Task: estimate the DFT-r2SCAN result for Pb3Sc4O9 (space group R-3).
Answer: harmonic mean of the directional hole effective masses 1.405 m₀